Computed values

1. MgN6 [Fddd]: DFT (r2SCAN) static permittivity 4
2. Ru6ZnGaSn4 [P6/mmm]: MACE-MPA-0 (machine-learned potential) volume 19 Å³ per atom
3. Rb2AgRhH6 [P-3m1], -4.5% biaxial strain in the (0001) plane, other dimensions held: DFT (r2SCAN) mean distance to the nearest neighbour 1.965 Å, shortest distance from H to its first shell of neighbours 1.669 Å, longest distance from H to its first shell of neighbours 1.669 Å
4. Ti₂MoSiC₄ [P3m1, trigonal]: TM energy of formation 0.0 eV per atom
5. PdCuZnAl [F-43m]: PET-OMat-S (machine-learned potential) volume 14 Å³ per atom
6. Ga₃RhZr₃Ge₂ [P-62m, hexagonal]: PBEsol+DMFT largest lasting moment of a d shell in the paramagnet 0.067 μB, largest instantaneous moment of a d shell 1.183 μB, mass enhancement of the quasiparticles 1.008
7. Sn₂Cu₂Ca [C2/m, monoclinic], under uniaxial strain of -1% in the [001] direction: hybrid DFT (HSE06) calculated band gap 0.0 eV
8. PdLaSiN [P4/nmm, tetragonal]: PET-OMat-S (machine-learned potential) energy of formation -1.2 eV per atom